Calculated properties

According to r2SCAN+rVV10, the CuZn(110)/Sr2TiO4(001) interface has an interfacial spacing d of 2.81 Å.
At the r2SCAN+rVV10 level, the Ir(001)/Hf-terminated SrHfO3(101) interface shows an interfacial spacing d of 2.09 Å.